Within r²SCAN, a Zn atom (neighbours O at 1.92, 1.94, 2.01 and 2.11 Å; nearest metal Zn at 2.67 Å; 2.46 Å from the defect) at an O vacancy (charge +2; the missing O was bonded to 5 Zn; nearest metals Zn at 2.0 Å, Zn at 2.1 Å, Zn at 2.1 Å, Zn at 2.5 Å and Zn at 2.5 Å) in amorphous indium-zinc oxide (1:2 In:Zn) (remark: such values missed their lab check; a learned potential made the glass; includes a lasting rearrangement of the glass) is found to have a ⁶⁷Zn quadrupolar coupling constant C_Q of 21.9 MHz and a quadrupole asymmetry parameter η of 0.81.
A complex of hydrogen in an interstitial position and substitutional platinum in diamond cubic elemental silicon (in its lowest form at each charge) was studied in HSE (remark: it may have changed its form), where its charge transition level ε(+1/0) relative to the VBM at +2% biaxial strain in the (001) plane, most favorable defect orientation equals 0.195 eV.
An ordered monolayer of the carboxylic acid C9H18O2 (R-COOH → RCOO* + H*, R = octyl, H* on a surface anion) on bare ZnO(10-10) in the wurtzite structure (4.47 molecules per nm², 3 per cell) was studied in optB88-vdW on rev-vdW-DF2 geometries (remark: not checked against measurements), where its SAM formation energy per molecule vs the unfunctionalized surface and gas-phase precursor (negative if exothermic) equals -2.93 eV.
a single Ti adatom at a close-packed step on the Ta(110) surface was studied in transition-state theory on r²SCAN+rVV10 with PBEsol's prefactor (remark: this method missed its lab check on barriers; functionals disagree on its spin; the slab's magnetism may be an artefact; the prefactor is assumed, and may be tenfold off), where its single-path rate of adatom descent at the step via atomic exchange at 25 °C equals 200 s⁻¹, its single-path rate of adatom descent at the step via atomic exchange at 100 °C equals 21000 s⁻¹, its single-path rate of adatom descent at the step via atomic exchange at 250 °C equals 4.2e+06 s⁻¹ and its single-path rate of adatom descent at the step via atomic exchange at 400 °C equals 8.1e+07 s⁻¹.
Within HSE06+D3(BJ), an O vacancy with added N near the interface of amorphous HfO2 on monolayer MoS2 (1.1 Å into the amorphous HfO2 from interface 1) (remark: one site in one model; this method missed its lab check) is found to have a CTL (+1/-1) referenced to the VBM of single-layer MoS$_{2}$ of 2.06 eV.
An O atom (bonded to 1 Ga and 2 Zn; 3.39 Å from the defect) at interstitial H (charge -1; as H on metal; nearest metals Zn at 1.7 Å, Ga at 1.7 Å, Ga at 2.8 Å, Ga at 3.0 Å and Ga at 3.4 Å) in amorphous gallium-zinc oxide (2:1 Ga:Zn) was studied in r²SCAN (remark: such values missed their lab check; a learned potential made the glass; usually not the lowest form at this charge), where its ¹⁷O QCC (C_Q) equals 5.30 MHz and its quadrupole asymmetry parameter η equals 0.75.
A complex of hydrogen in an interstitial position and calcium incorporated on the aluminum sublattice in wurtzite aluminium nitride (No. 186) (net spin 0 μB at charge 0 and 1 μB at charge -1, in a metastable form at charge -1) was studied in DD-r²SCAN (remark: one charge is never the lowest (negative U); such values missed their lab check), where its vertical optical ionization energy, electron to the conduction band, initial charge state -1 equals 4.34 eV and its vertical luminescence energy for valence-band hole capture, initial defect charge -1 equals 2.31 eV.
Within r²SCAN-D4//ωB97X-D3(BJ), gaseous CoCp(CO)(py) (name: carbonyl(cyclopentadienyl)(pyridine)cobalt) (remark: a ground state's spin is unsure) is found to have a singlet–triplet splitting ΔE$_{ST}$ (singlet minus triplet, no ZPE) of -0.35 eV.
Pca2₁ ZrO$_{2}$ with Y on 6.25% and Mo on 3.12% of the cation sites (stress-free, one quasi-random Zr29Y2MoO64 cell, uniform polarization reversal with the polar and spacer layers swapping roles) was studied in r²SCAN+rVV10, where its mean displacement of the anion sublattice relative to the cation sublattice equals 0.569 angstrom and its path-averaged effective charge of an anion equals -1.98 e.
The ligand transfer F* + SiBr4 → Br* + SiFBr3, which hands Br to a top Zr atom (originally bonded to 6 F) on β-ZrF4(-111) (1.80 nm² cell) was studied in transition-state theory on rev-vdW-DF2//r²SCAN+rVV10 (remark: r2SCAN+rVV10 missed its lab check on barriers), where its log10 of the pseudo-first-order rate constant in s⁻¹ per free site, from the gas at 1 Torr and 150 °C equals -7.7, its log10 of the pseudo-first-order rate constant in s⁻¹ per free site, from the gas at 1 Torr and 250 °C equals -6.3, its log10 of the pseudo-first-order rate constant in s⁻¹ per free site, from the gas at 1 Torr and 350 °C equals -5.3, its log10 of the surface reaction rate constant in s⁻¹ at 150 °C, from the adsorbed state equals 0.3, its log10 of the surface reaction rate constant in s⁻¹ at 250 °C, from the adsorbed state equals 2.4 and its log10 of the surface reaction rate constant in s⁻¹ at 350 °C, from the adsorbed state equals 3.8.
Within ωB97X-D3(BJ), the gas-phase ligand exchange SiHF3 + AlH3 → SiH2F2 + AlH2F is found to have a 298 K reaction entropy at 1 bar of 18.1 J/(mol K) and a ZPE contribution to the enthalpy of reaction of 5.0 kJ mol⁻¹.
A C atom (bonded to 3 H and Al) of intact adsorbed AlMe2(OiPr) on clean NiSi(010) surface (indexed in Pnma with b as the shortest axis) (coverage 0.44 per nm²) was studied in r²SCAN ΔSCF on r²SCAN+rVV10 geometries (remark: its lab check passed, but had no case like this; the thin slab distorts; the surface is metastable, as it has a lower form; at best metastable, as a reacted form is lower), where its C 1s core-level binding energy relative to E$_{F}$ (calibrated against one experimental peak) equals 283.43 eV.
zinc blende Zn0.67Mg0.33O with Sc on 8.33% of the cation sites and compensating vacancies on 4.17% of the cation sites (stress-free, one quasi-random Zn26Mg16Sc4O48 cell) was studied in LDA (remark: not checked against measurements), where its energy difference from the wurtzite phase, E − E$_{wurtzite}$ equals 54.5 meV per formula unit.
One impact of a neutral 15 eV Ar atom on Cl-covered monoclinic HfO$_{2}$(-111) with 2.3 terminal (on-top) and 6.9 bridging Cl per nm² (incident along the normal, aimed at a point 0.1 Å from the middle of the widest gap between the top atoms, on a line that passes 0.14 Å from O 0.6 Å below the top and 1.89 Å from Hf 0.1 Å below the top, slab at 0 K, depths below the host's highest atom, negative above it) was studied in r²SCAN molecular dynamics (remark: the total energy wasn't well conserved; one trajectory, not a mean), where its projectile KE after 1.3 fs equals 15.02 eV, its projectile KE after 8.9 fs equals 14.97 eV, its projectile KE after 16.6 fs equals 14.57 eV, its projectile KE after 24.3 fs equals 13.23 eV, its projectile KE after 32.3 fs equals 10.75 eV and its projectile KE after 43.1 fs equals 7.21 eV.
Within PBE0-D3(BJ)/SMD//B3LYP-D4, the aqueous cleavage of the Si-Si bond of Si(OH)3-Si(SiH3)2GeH3 (a cluster model of SiGe) by HF2⁻ (3 further explicit waters, etchant at 1 mol/L, associative path) (remark: this method missed its lab check) is found to have a Gibbs energy change ΔG for forming the prereaction complex from the separated reactants at 25 °C of 1.2 kJ mol⁻¹, a Gibbs free energy of the first transition state (Si-F bond formation and H transfer) relative to the separated reactants at 25 °C of 44.3 kJ mol⁻¹, a Gibbs free energy of the first intermediate (adduct) relative to the separated reactants at 25 °C of 28.9 kJ mol⁻¹, a free energy of the Si–Si cleavage transition state TS2 at 25 °C relative to the reactants at infinite separation of 31.8 kJ mol⁻¹, a ΔG(separated reactants → Int2) at 25 °C, with the bond cleaved and a new substituent on the central atom of 4.0 kJ mol⁻¹ and a ΔG(TS3, H transfer) vs. separated reactants at 25 °C of 13.9 kJ mol⁻¹.
Within ωB97M-V/SMD//B3LYP-D4, aqueous-phase OH⁻ attack cleaving the Ti–N linkage of the TiF$_{3}$-NH$_{2}$ cluster representing an oxidized titanium nitride surface (3 further explicit waters, etchant at 1 mol/L, hydrolysis) (remark: this method missed its lab check; the metal has fewer neighbors than in many solids, so may react far more easily than its film; the metal may hold too few waters; ωB97M-V's barriers on metals are below measured ones) is found to have a Gibbs energy of activation at 25 °C taken as the largest increase from the reactants or any preceding minimum of 29.1 kJ mol⁻¹ and a per-bond log10 TST rate (rate in s⁻¹) for 1 M etchant at T = 25 °C of 7.7.
A complex of an indium vacancy and molybdenum incorporated on the indium sublattice in bixbyite indium sesquioxide (No. 206) (charge +1, spin 1/2, on the In site with 6 O at a mean 2.18 Å and the In site with 6 O at a mean 2.19 Å, about C1 symmetry, nucleus: Mo with 6 O at 1.75 to 2.20 Å, part of the defect, 5.45 Å from the atom with the most spin) was studied in PBEsol on HSE06 geometries (remark: not checked against measurements; this charge is never the stable one), where its molybdenum-95 NQCC equals -6.61 MHz.
An In atom (bonded to 6 O; to 5 O without the defect; 3.65 Å from the defect) at interstitial H (charge +1; as a hydroxyl; nearest metals Ga at 2.3 Å, Ga at 2.5 Å, In at 2.7 Å, In at 2.8 Å and Ga at 3.3 Å) in amorphous indium-gallium oxide (1:1 In:Ga) was studied in HSE06 on r²SCAN geometries (remark: such values missed their lab check, which had only other elements; a learned potential made the glass; includes a lasting rearrangement of the glass), where its ¹¹⁵In C_Q equals -307 MHz.
The reaction Hf* + F* + Zn(C2H5)2(g) → Hf(C2H5)* + ZnF(C2H5)(g) at a top Hf atom (originally bonded to 6 F) on HfF4(-111) (1.78 nm² cell) was studied in RPBE//r²SCAN+rVV10 (remark: not checked against measurements), where its reaction energy of the ligand's uptake equals 1.48 eV.
Within HSE06 on r²SCAN+rVV10 geometries, antipolar orthorhombic (Pbca) Hf0.5Zr0.5O2 with Ga on 12.5% of the cation sites and compensating vacancies on 3.12% of the O sites (clamped to the polar phase's (001) plane at 0% biaxial strain, in its own lowest orientation, one quasi-random Hf14Zr14Ga4O62 cell) (remark: not checked against measurements) is found to have a calculated bandgap (counting any defect levels) of 5.46 eV.
a ferroelectric o-phase (Pca21) Hf$_{0.5}$Zr$_{0.5}$O$_{2}$ (001) layer between two grounded Ti-terminated TiN (111) contacts (8 cation planes thick, ordered alloy, rock-salt TiN strained to fit the film, abrupt single-domain model, polarization counted from cubic fluorite, with Ta in place of all the outermost cations and 1/2 O added for each outermost cation at its top interface, polarized toward the top interface, at the interface that the polarization points away from) was studied in r²SCAN+rVV10 (remark: not checked against measurements), where its N$_{contacts}$/A for O(film)–Ti(electrode) equals 22.7 per nm², its smallest interatomic separation between film-side O and electrode-side Ti equals 2.07 angstrom, its mean contact distance d(O_film–Ti_electrode) equals 2.16 angstrom, its N$_{contacts}$/A for Zr(film)–Ti(electrode) equals 12.6 per nm², its smallest interatomic separation between film-side Zr and electrode-side Ti equals 2.91 angstrom and its mean contact distance d(Zr_film–Ti_electrode) equals 3.42 angstrom.
Within HSE, a complex of sulfur incorporated on the nitrogen sublattice and iron incorporated on the gallium sublattice in hexagonal gallium(III) nitride (charge 0, spin 2, about Cs symmetry, nucleus: Ga with 4 N at 1.92 to 1.97 Å, 2.88 Å from the atom with the most spin, mean of 2 alike) (remark: the isotropic part lacks core polarization) is found to have a ⁶⁹Ga principal hyperfine coupling constant (smallest in magnitude) of 2.80 MHz, a ⁶⁹Ga principal hyperfine coupling constant (second largest in magnitude) of 3.73 MHz and a ⁶⁹Ga principal hyperfine coupling constant (largest in magnitude) of 5.28 MHz.
Within GGA-PBEsol, a 4-atom Sn cluster on bare RuO2(110) (lowest form found, unreacted with the surface) (remark: the same calculation in r2SCAN+rVV10 missed its lab check; the slab's magnetism may be an artefact) is found to have a binding energy per atom relative to isolated adatoms (positive = bound) of -0.04 eV, an energy cost of splitting off one atom as an isolated adatom of -0.03 eV and an E_2 + E_2 − E$_{N}$ (adsorbed clusters, N the total number of atoms) of -0.22 eV.
Within HSE, an In dangling bond with two P and one O back bonds near the interface between Al$_{2}$O$_{3}$ and In-terminated InP(001) (0.5 Å into the InP from interface 1, the upper cation-terminated (001) face of InP against Al2O3, total charge 0, reaction: In-H → bare In + H in a nearby bond) (remark: one path at one site in one model; the bonds that change differ from those named; not checked against measurements) is found to have a forward activation energy of 1.43 eV, a reverse reaction barrier of 0.62 eV and an energy of the final state relative to the initial state of 0.81 eV.